DFT results

[r²SCAN] Ti6V7 in R-3m: mean Bader basin volume (Ti) = 13.6 Å³, mean Bader basin volume (V) = 16.5 Å³